Computed values

Crystal & Symmetry & Case & Functional & Remark & Result \\
\hline
gas-phase reaction Ru(cyclo[CHCHCHCHN])(EtCp) + SiF(OSiH3)3 → Ru(cyclo[CHCHCHCHN])F + Si(OSiH3)3(cyclo[C(CH2CH3)CHCHCHCH]) & - & second reactant: a molecular model of a fluoride; surface modeled: silica & PW6B95-D3(BJ)//ωB97X-D3(BJ) & not checked against measurements & heat of reaction ΔH at 298 K 398.0 kJ/mol \\
SiFI3 adsorbed on Si/Ti-terminated C54-TiSi2(131) (axes a < b < c) & - & - & detailed balance with unit sticking on rev-vdW-DF2 & this method missed its lab check on binding energies; an adsorbate has partly split; close to its periodic image, so may depend on the cell's size; some starts fell apart, so it may be short-lived & desorption rate constant at 200 °C, log10(k/s⁻¹) -10.7; desorption rate constant at 300 °C, log10(k/s⁻¹) -6.0; desorption rate constant at 400 °C, log10(k/s⁻¹) -2.7 \\
P21/c Hf$_{0.5}$Zr$_{0.5}$O$_2$ co-doped with 6.25% Y on the cation sublattice and 3.12% H on the anion sublattice & - & no applied stress, one SQS realization with cell contents Hf$_{15}$Zr$_{15}$Y$_2$O$_{62}$H$_2$ & r2SCAN+rVV10 & - & ECN(O) 3.4; average bond distance of O to its bonded neighbors 2.138 Å; ECN(H) 2.9; average bond distance of H to its bonded neighbors 2.127 Å \\
2H-aluminium nitride & - & As$_{N}$ center, spin magnetic moments of 1 and 0 μB in charge states +1 and 0, respectively & r2SCAN & such barriers missed their lab check, and real ones can be far lower & nonradiative hole capture barrier in the Marcus approximation, charge state 0 before capture 0.00 eV \\
CF$_2$ adsorbed on the unterminated zinc blende ZnS(110) surface & - & molecular adsorption, coverage 0.82 nm⁻² & HSE06-D3//r2SCAN+rVV10 & the same calculation in r2SCAN+rVV10 missed its lab check; a bond of the surface opens & adsorption energy, negative when adsorption is favourable -0.81 eV \\
Si$_3$Ge (P-4m2) doped with tin to 1.9×10²⁰ cm⁻³ (0.521% of the silicon sites) & - & ordered alloy, periodic neutral dopants, 2Si+2Ge neighbor site, undoped r2SCAN lattice parameters, site sym. mm2, w/o SOC & LAK on r2SCAN geometries & not checked against measurements; another form is close in energy, and other methods may prefer it & impurity scattering potential for electrons (rms matrix element times cell volume) at q = 0.40 Å⁻¹ and 0.20 eV from the conduction band edge 11 eV Å³ \\
bixbyite In2O3 & Ia-3 & Mo on In's site next to Si on In's site, charge +2, spin 1, on the In site with 6 O at a mean 2.19 Å and the In site with 6 O at a mean 2.19 Å, about C1 symmetry, nucleus: O with 1 Mo at 1.92 Å and 2 In at 2.14 to 2.17 Å, 1.92 Å from the atom with the most spin & r2SCAN on HSE06 geometries & in a test radical the isotropic part was over 25% off the all-electron value & isotropic hyperfine parameter a for ¹⁷O -3.56 MHz; anisotropic ¹⁷O hyperfine coupling constant b (A∥ = a + 2b) -4.49 MHz \\
pristine NiAl(110) & - & ordered monolayer of the thiol C6HF5S (R-SH → RS* + ½ H2, R = pentafluorophenyl), 1-molecule cell, 2.89 molecules/nm² & rev-vdW-DF2 & not checked against measurements & reaction energy per molecule relative to the uncoated surface and gas-phase molecules (negative = favorable) -1.38 eV; reaction energy per unit area relative to the uncoated surface and gas-phase molecules (negative = favorable) -4.0 eV/nm²; substrate workfunction (WF) before SAM deposition 4.91 eV \\
β-Si$_3$N$_4$(0001) substrate with reactive-site densities of 6.0 NH$_2$/nm² and 6.0 NH/nm² & - & reaction Co(CO)3(NO) → Co(CO)2(NO)* + CO (neutral ligand's displacement), slab model with a 1.50 nm² lateral cell & transition-state theory on rev-vdW-DF2//r2SCAN+rVV10 & not checked against measurements; a higher saddle may lie on the way & log10(rate/s⁻¹) per free site from the gas at 1 Torr, 100 °C -9.5; log10(rate/s⁻¹) per free site from the gas at 1 Torr, 200 °C -7.3; log10(rate/s⁻¹) per free site from the gas at 1 Torr, 300 °C -5.8; log10(rate/s⁻¹) per free site from the gas at 1 Torr, 400 °C -4.7; common logarithm of the rate constant in s⁻¹ for the adsorbed reactant to cross the barrier at 100 °C -1.3; common logarithm of the rate constant in s⁻¹ for the adsorbed reactant to cross the barrier at 200 °C 1.6 \\
otherwise H-covered Si(110) & - & band of the Si-H stretch of SiH bonded to three Si (the higher in wavenumber of 2 such; one mode per cell) at the reacting site after the step H2O(g) → OH* + H* (at two bonded surface atoms (bare Si and bare Si)), 1.3 nm² cell & rev-vdW-DF2 & the product may have lower forms & average bond length for the stretching mode 1.508 Å \\
Al(111) (clean surface) & - & C atom (bonded to 3 H and N; one of 4 alike) of intact adsorbed SiMe2(NMe2)2, surface concentration Γ = 0.91 nm⁻² & RPBE ΔSCF on r2SCAN+rVV10 geometries & not checked against measurements; the hole is probably overscreened in this small cell & work-function-corrected C 1s BE shift (adsorbate-free surface Φ added) relative to C bonded to 3 H and N in gas-phase Me2Si(NMe2)2 -0.65 eV \\
reaction MoO2(acac)2* + O* → MoO2(acac)* + CH3C(O)2CHC(CH3)O* on Mo(111) & - & acac: acetylacetonate & RPBE//rev-vdW-DF2 & the saddle is only one stage's, and another may be higher; the barrier may be too low, as DFT didn't follow the whole path; DFT didn't follow the whole path & transition-state energy relative to the separately adsorbed reactants 1.14 eV \\
hydroxylated monoclinic ZrO2(-111), with 4.5 bridging OH per nm² & - & surface Zr atom (bonded to 6 O, and to Cl of the adsorbate; 1.3 Å below the adsorbate-free surface's top heavy atom) beside the adsorbed product of the step O-H* + AlMe2Cl → O-AlMeCl* + CH4, coverage 0.75 per nm² & r2SCAN on r2SCAN+rVV10 geometries & the product may have lower forms & ground-state Bader charge of Zr 2.65 e; final-state partial charge on Zr from Bader analysis, including the charge of the core hole 2.68 e \\
one F atom on freestanding graphene bearing a divacancy whose 4 pore-rim carbon atoms have been exchanged for N & - & - & transition-state theory on r2SCAN+rVV10 & not checked against measurements; the atom probably desorbs more easily than it passes; rough, by a factor of ten or more; no tunnelling & lg(k$_{cross}$/s⁻¹) for the barrier through the sheet (from the landing site, 25 °C) -22.5; decadic log of the Arrhenius prefactor (s⁻¹) for penetration from where it lands at 25 °C 12.3; lg(k$_{cross}$/s⁻¹) for the barrier through the sheet (from the landing site, 400 °C) -3.0; decadic log of the Arrhenius prefactor (s⁻¹) for penetration from where it lands at 400 °C 12.4 \\
the aqueous cleavage of the Sn-O bond of Sn(OH)3-OSn(OH)3 (a cluster model of SnO2) by HF2⁻ & - & no further explicit waters, etchant at 1 mol/L, a path on which the metal first binds the new group & r2SCAN-D4/SMD//B3LYP-D4 & this method missed its lab check; the change with temperature is unreliable; the metal has fewer neighbors than in many solids, so may react far more easily than its film; the metal may hold too few waters; with so few waters the barrier may be far off; ωB97M-V's barriers on metals are below measured ones; forms with a further bridge, which can be much lower, were left out & log10(k$_{Eyring}$/s⁻¹) per bond at 80 °C with 1 mol/L etchant 6.6 \\
O vacancy–F complex in the interface region of SiO$_2$ on Si(001), model no. 3 & - & z = 0.4 Å into amorphous SiO$_2$, with z = 0 at interface 1 & HSE06 & one site in one model; the passivant doesn't stay bonded at the defect; its rebonding leaves an atom further out short of a bond; its depth differs with its charge; not checked against measurements & energy of the passivation reaction with respect to free F$_2$ molecules, for a Fermi level at the center of the Si bandgap (negative values exothermic) -3.66 eV; ΔE$_{rxn}$ for passivation (HF in, 1/2 H$_2$ out, E$_F$ at Si midgap, neg. = exothermic) -0.76 eV \\